Simulation summary

1. zinc-blende GaP (space group F-43m), vacancy of P next to interstitial H, charge +2, atom: P with 4 Ga at 2.30 to 2.41 Å, 3.9 Å from the defect: HSE06 ΔSCF on r2SCAN geometries (remark: such values missed their lab check, which had only other elements; one k-point can split like atoms by about 0.3 eV) P 2p core-level shift (CLS) referenced to the ideal bulk crystal 0.75 eV